First-principles data

Q: What does r2SCAN meta-GGA give for orthorhombic LaO$_3$Ti (+1.6% [001] uniaxial strain, lateral dimensions fixed)?
A: The average distance from each atom to its closest neighbor is 2.113 angstrom, the shortest O–neighbor distance in the first coordination shell is 2.010 angstrom and the longest O bond length in the first coordination shell is 2.035 angstrom.

Task: estimate the r2SCAN meta-GGA result for GeTaV [Imma] (-2.4% [100] uniaxial strain, lateral dimensions fixed).
Answer: average distance from each atom to its closest neighbor 2.594 angstrom, shortest Ge–neighbor distance in the first coordination shell 2.495 angstrom and longest Ge bond length in the first coordination shell 2.938 angstrom

Task: estimate the r2SCAN meta-GGA result for Pb6Zn4Se4TeS5 [Pm] (on the lattice of Pb6Sn4Se4TeS5).
Answer: average distance from each atom to its closest neighbor 2.637 angstrom and mean distance d$_{avg}$ of the 6 nearest atoms from the Zn site 2.904 angstrom

Task: estimate the DFT (PBEsol) result for W3CoNi4 [P4/mmm] (on the lattice of Fe3CoNi4).
Answer: average distance from each atom to its closest neighbor 2.407 angstrom and mean distance d$_{avg}$ of the 12 nearest atoms from the W site 2.508 angstrom

Q: What does HSE06 hybrid DFT give for α-NbO2 [I41/a] (+2.4% shear strain between [001] and [110])?
A: The average distance from each atom to its closest neighbor is 1.947 angstrom, the shortest Nb–neighbor distance in the first coordination shell is 1.912 angstrom and the longest Nb bond length in the first coordination shell is 2.180 angstrom.

Task: estimate the HSE06 hybrid DFT result for C$_{24}$H$_{56}$BiI$_9$N$_4$ [P$\bar{1}$] (+3% [010] uniaxial strain, lateral dimensions fixed).
Answer: average distance from each atom to its closest neighbor 1.271 angstrom, shortest C–neighbor distance in the first coordination shell 1.089 angstrom and longest C bond length in the first coordination shell 1.097 angstrom

Task: estimate the r2SCAN meta-GGA result for ZrPd7Pt [Imm2] (on the lattice of WPd7Pt).
Answer: average distance from each atom to its closest neighbor 2.752 angstrom and mean distance d$_{avg}$ of the 12 nearest atoms from the Zr site 2.764 angstrom

Q: What does DFT (PBEsol) give for C$_6$CrV$_2$ [P6/mmm] (fixed V$_2$CrB$_6$ cell)?
A: The average distance from each atom to its closest neighbor is 1.753 angstrom and the mean distance d$_{avg}$ of the 3 nearest atoms from the C site is 1.695 angstrom.

Q: What does r2SCAN meta-GGA give for Co4Cu [I4/m] (on the lattice of Ir4Cu)?
A: The average distance from each atom to its closest neighbor is 2.630 angstrom and the mean distance d$_{avg}$ of the 12 nearest atoms from the Co site is 2.693 angstrom.

Task: estimate the r2SCAN meta-GGA result for BaIr2BAs [I4mm] (+1.8% shear strain between [110] and [001]).
Answer: average distance from each atom to its closest neighbor 2.433 angstrom, shortest As–neighbor distance in the first coordination shell 2.452 angstrom and longest As bond length in the first coordination shell 2.457 angstrom

Task: estimate the r2SCAN meta-GGA result for Ni5GaP [P4/mmm] (+1.6% biaxial strain in the (100) plane, other dimensions held).
Answer: average distance from each atom to its closest neighbor 2.321 angstrom, shortest P–neighbor distance in the first coordination shell 2.225 angstrom and longest P bond length in the first coordination shell 2.245 angstrom

Q: What does HSE06 hybrid DFT give for ordered Cd$_{0.75}$Hg$_{0.25}$S [Amm2] (+1.5% biaxial strain in (010), no Poisson relaxation)?
A: The average distance from each atom to its closest neighbor is 2.550 angstrom, the shortest Hg–neighbor distance in the first coordination shell is 2.551 angstrom and the longest Hg bond length in the first coordination shell is 2.646 angstrom.

Q: What does r2SCAN meta-GGA give for Cd$_2$ClSb [R3m] (fixed Cd$_2$AsCl cell)?
A: The average distance from each atom to its closest neighbor is 2.665 angstrom and the mean distance d$_{avg}$ of the 4 nearest atoms from the Sb site is 2.638 angstrom.

Task: estimate the HSE06+D3 result for Al$_3$F$_4$S$_4$Sc [P3m1] (fixed Al$_3$GaS$_4$F$_4$ cell).
Answer: average distance from each atom to its closest neighbor 1.883 angstrom

Q: What does r2SCAN meta-GGA give for B$_2$Ba$_2$CoO$_6$ [R$\bar{3}$m] (+3.6% biaxial strain in (0001), no Poisson relaxation)?
A: The average distance from each atom to its closest neighbor is 1.733 angstrom, the shortest B–neighbor distance in the first coordination shell is 1.401 angstrom and the longest B bond length in the first coordination shell is 1.401 angstrom.

Task: estimate the DFT (PBEsol) result for Ge$_2$In$_2$La$_2$O [I4/mmm] (fixed La$_2$Y$_2$Ge$_2$O cell).
Answer: average distance from each atom to its closest neighbor 2.610 angstrom and mean distance d$_{avg}$ of the 2 nearest atoms from the In site 2.263 angstrom

Task: estimate the r2SCAN meta-GGA result for Ge$_4$NbNi$_4$W$_3$ [Pm] (+1.5% biaxial strain in (001), no Poisson relaxation).
Answer: average distance from each atom to its closest neighbor 2.440 angstrom, shortest Ni–neighbor distance in the first coordination shell 2.311 angstrom and longest Ni bond length in the first coordination shell 2.407 angstrom

Q: What does r2SCAN meta-GGA give for alpha-MnO$_4$S (-3.6% biaxial strain in (001), no Poisson relaxation)?
A: The average distance from each atom to its closest neighbor is 1.575 angstrom, the shortest O–neighbor distance in the first coordination shell is 1.456 angstrom and the longest O bond length in the first coordination shell is 1.492 angstrom.

Task: estimate the r2SCAN meta-GGA result for Cs$_3$Cu$_2$I [P4/mmm] (fixed Cs$_3$Au$_2$I cell).
Answer: average distance from each atom to its closest neighbor 3.780 angstrom and mean distance d$_{avg}$ of the 14 nearest atoms from the Cu site 4.026 angstrom

Task: estimate the HSE06 hybrid DFT result for Cs2InBiI6 [R3] (lattice fixed to that of Rb2InBiI6).
Answer: average distance from each atom to its closest neighbor 3.271 angstrom and mean distance d$_{avg}$ of the 6 nearest atoms from the Cs site 4.061 angstrom

Q: What does r2SCAN meta-GGA give for AgRu2Al3In [Amm2] (+3.6% biaxial strain in the (001) plane, other dimensions held)?
A: The average distance from each atom to its closest neighbor is 2.676 angstrom, the shortest Ag–neighbor distance in the first coordination shell is 2.765 angstrom and the longest Ag bond length in the first coordination shell is 3.394 angstrom.

Task: estimate the r2SCAN meta-GGA result for theta-NTa [P$\bar{6}$m2] (strained +6.75% in shear between [1$\bar{1}$00] and [11$\bar{2}$0]).
Answer: average distance from each atom to its closest neighbor 2.194 angstrom, shortest Ta–neighbor distance in the first coordination shell 2.194 angstrom and longest Ta bond length in the first coordination shell 2.260 angstrom

Task: estimate the r2SCAN meta-GGA result for CCuN [P6mm] (+2.4% biaxial strain in (11$\bar{2}$0), no Poisson relaxation).
Answer: average distance from each atom to its closest neighbor 1.400 angstrom, shortest N–neighbor distance in the first coordination shell 1.169 angstrom and longest N bond length in the first coordination shell 1.169 angstrom

Q: What does r2SCAN meta-GGA give for KLaNb2O6 [C2/m] (on the lattice of KLaTi2O6)?
A: The average distance from each atom to its closest neighbor is 2.024 angstrom and the mean distance d$_{avg}$ of the 5 nearest atoms from the Nb site is 1.987 angstrom.

Task: estimate the r2SCAN meta-GGA result for InAl5As3Bi3 [P3m1] (on the lattice of InAl5As3Sb3).
Answer: average distance from each atom to its closest neighbor 2.545 angstrom and mean distance d$_{avg}$ of the 4 nearest atoms from the Bi site 2.660 angstrom

Q: What does r²SCAN+rVV10 give for MoPtS$_6$Sn [P3m1] (fixed PtSnMoSe$_6$ cell)?
A: The average distance from each atom to its closest neighbor is 2.499 angstrom and the mean distance d$_{avg}$ of the 3 nearest atoms from the S site is 2.500 angstrom.

Q: What does HSE06 hybrid DFT give for Zn5HgSe3Te3 [P3m1] (+6.75% shear strain between [11-20] and [1-100])?
A: The average distance from each atom to its closest neighbor is 2.535 angstrom, the shortest Se–neighbor distance in the first coordination shell is 2.466 angstrom and the longest Se bond length in the first coordination shell is 2.660 angstrom.

Q: What does HSE06 hybrid DFT give for H$_6$MgSr$_2$ [P$\bar{3}$m1] (+2% [11$\bar{2}$0] uniaxial strain, lateral dimensions fixed)?
A: The average distance from each atom to its closest neighbor is 2.087 angstrom, the shortest H–neighbor distance in the first coordination shell is 1.942 angstrom and the longest H bond length in the first coordination shell is 1.963 angstrom.

Q: What does r²SCAN+D3(BJ) give for MoReS$_2$Te$_2$ [Cm] (strained +3.6% in shear between [001] and [010])?
A: The average distance from each atom to its closest neighbor is 2.482 angstrom, the shortest Mo–neighbor distance in the first coordination shell is 2.397 angstrom and the longest Mo bond length in the first coordination shell is 2.747 angstrom.

Q: What does r²SCAN+D3(BJ) give for MgTe$_4$Y$_2$ [R$\bar{3}$m] (fixed MgBi$_2$Te$_4$ cell)?
A: The average distance from each atom to its closest neighbor is 2.977 angstrom and the mean distance d$_{avg}$ of the 6 nearest atoms from the Y site is 3.099 angstrom.

Q: What does r2SCAN meta-GGA give for As$_3$Ga$_7$N$_2$P$_2$ [R3m] (strained +1.2% in shear between [0001] and [1$\bar{1}$00])?
A: The average distance from each atom to its closest neighbor is 2.212 angstrom, the shortest As–neighbor distance in the first coordination shell is 2.358 angstrom and the longest As bond length in the first coordination shell is 2.440 angstrom.

Task: estimate the r2SCAN meta-GGA result for V5S8 [C2/m] (+1.5% biaxial strain in the (100) plane, other dimensions held).
Answer: average distance from each atom to its closest neighbor 2.376 angstrom, shortest S–neighbor distance in the first coordination shell 2.296 angstrom and longest S bond length in the first coordination shell 2.525 angstrom